Computed values

orthorhombic La3In2 (Immm)
functional: DFT-PBEsol
volume per atom: 30.5 Å³/atom